r2SCAN with HSE06 band edges run on ZrB12 on AlSb(001) (remark: this method failed its lab check) finished: Ec − EF at the interface = 0.86 eV, EF − Ev at the interface = 0.71 eV
r2SCAN+rVV10 run on P-4m2 CdZnTe2(100) [zincblende (110)] on I-42m Cu2ZnGeS4(110) finished: work of separation = 0.69 J/m^2, shortest interatomic distance across the interface = 2.47 Å, interfacial dipole shift = -0.13 eV
r2SCAN+rVV10 run on cubic SrTiO3(100)/cubic Si(100) heterojunction (remark: this method missed its lab check) finished: valence band lineup (film measured from the substrate) = -2.39 eV, conduction band lineup (film measured from the substrate) = -0.87 eV [measured: the interface of Si with SrTiO3: conduction band offset = 0 eV (in size, photoemission); the interface of SrTiO3 with Si: valence band offset = 2.12 eV (in size, (001) face, photoemission)]
r2SCAN+rVV10 run on cubic Co(100)/tetragonal Hf2Si(101) finished: work of separation = 3.89 J/m^2, shortest interatomic distance across the interface = 2.33 Å, contact potential = 0.99 eV
r2SCAN+rVV10 with HSE06 band edges run on Fm-3m Th(100) on Fd-3m Ge(100) (remark: this method failed a lab check: a barrier's change between two metals on one substrate) finished: Ec − EF at the interface = 0.69 eV, EF − Ev at the interface = -0.02 eV
DFT-r2SCAN run on interface between amorphous MgO and SiGe3 (remark: a learned potential made the glass; this method failed its lab check) finished: insulator density = 2.906 g/cm³, ε_inf (insulator) = 2.899
DFT-r2SCAN run on Ta2Ni contact to β-Ga2O3(001) finished: energy per unit interface area = -1.14 J/m^2
r2SCAN with HSE06 band edges run on Ti5Ge3 on O-terminated diamond(001) (remark: this method failed its lab check) finished: Ec − EF at the interface = 3.22 eV, EF − Ev at the interface = 2.08 eV
a dielectric-dependent hybrid + spin-orbit coupling run on interface of BaTiO3 with SrHf0.25Sn0.75O3 grown on BaTiO3(001) finished: valence band lineup (first layer measured from the second layer) = 0.959 eV, calculated band gap of the first layer = 3.187 eV, calculated band gap of the second layer = 5.518 eV
r2SCAN with hybrid band edges run on interface between amorphous Be0.5Ta0.5O1.5N0.17 and GaN (remark: a learned potential made the glass) finished: valence band offset (barrier for holes) = 0.758 eV
r2SCAN+rVV10 run on ML InSe in contact with RuO2(110) finished: energy per unit area to separate the interface into unrelaxed slabs = 0.385 J/m^2, interlayer distance = 2.271 Å, contact work function = 5.464 eV, vacuum-level shift ΔE_vac upon sheet adsorption = -0.256 eV
r2SCAN with hybrid band edges run on interface between amorphous Y0.8Mg0.2O1.4 and 4H-SiC (remark: a learned potential made the glass) finished: valence band offset (barrier for holes) = 2.487 eV
r2SCAN+rVV10 run on Zr(0001) on Sr-ended SrHfO3(101) (orthorhombic perovskite structure) (remark: this method failed a lab check: a work of adhesion's change between two substrates) finished: work of separation = 1.69 J/m^2, min(W_sep, 2γ_metal) = 1.69 J/m^2, contact angle (CA) = 98 °
r2SCAN+rVV10 with HSE06 band edges run on ML phosphorene in contact with TaN(100) (remark: the sheet didn't stay whole; this method failed a lab check: a barrier's change between two contacts, against spectra) finished: Ec − EF at the interface = 0.387 eV, EF − Ev at the interface = 1.13 eV
HSE06 + spin-orbit coupling run on interface of Hg0.3125Zn0.375Cd0.3125Se with MgSe grown on InP(001) finished: conduction band lineup (second layer measured from the first layer) = 1.435 eV, valence band lineup (first layer measured from the second layer) = 1.066 eV, calculated band gap of the first layer = 1.023 eV, calculated band gap of the second layer = 3.524 eV
r2SCAN+rVV10 run on Cr(110)–ZnWO4(010) interface (remark: this method failed a lab check: a work of adhesion's change between two substrates) finished: work of separation = 1.89 J/m^2, min(W_sep, 2γ_metal) = 1.89 J/m^2, contact angle (CA) = 113 °